We ran r²SCAN on spinel cobalt chromite and found that its calculated E_CBM − E_VBM over the mesh k-points only (may exceed the true Eg, taken as 0 if below 0.1 eV) is 1.65 eV.